Calculated properties

PBEsol ΔSCF on r2SCAN+rVV10 geometries gives a surface Al atom (bonded to 5 O, and to O of the adsorbate; 1.9 Å below the adsorbate-free surface's top heavy atom) beside intact adsorbed acetylacetone (enol) on amorphous Al$_2$O$_3$ surface with OH at an areal density of 7.2 nm⁻² (coverage 0.90 per nm²) (remark: one small patch, and a learned potential made the glass; the surface is metastable, as it has a lower form) an aluminum 2p3/2 core-electron binding energy shift (ΔCEBE) from the same level in the substrate of 0.73 eV.
PBEsol ΔSCF on r2SCAN+rVV10 geometries predicts that a surface Al atom (bonded to 6 Ni and 4 Al, and to Cl of the adsorbate; 0.1 Å above the adsorbate-free surface's top heavy atom; one of 3 alike) beside reacted GeCl4 (split into Cl3Ge (on Al and Ni) and Cl (on Al and Ni)) on bare NiAl(110) (coverage 1.08 per nm²) (remark: its lab check passed, but had no case like this; other products may be lower) has an aluminum 2p3/2 core-electron binding energy shift (ΔCEBE) from the same level in the substrate of 0.40 eV.
r2SCAN ΔSCF on r2SCAN+rVV10 geometries gives an Al atom (in C2H6Al; bonded to 2 C, and to 2 N of the surface) of the adsorbed product of the step N-H* + AlMe3 → N-AlMe2* + CH4 on AlN(10$\bar{1}$0) slab with each top Al terminated by a single NH$_2$ and each top N by a single H (coverage 1.08 per nm²) (remark: not checked against measurements; the product may have lower forms) an aluminum 2p3/2 core-electron binding energy shift (ΔCEBE) from Al bonded to 3 C in an isolated Al(CH₃)₃ molecule of -2.14 eV, an initial-state part of the Al 2p3/2 shift (relative to Al bonded to 3 C in gaseous AlMe3) of -0.61 eV and a final-state (screening) part of the Al 2p3/2 shift (relative to Al bonded to 3 C in gaseous AlMe3) of -1.53 eV.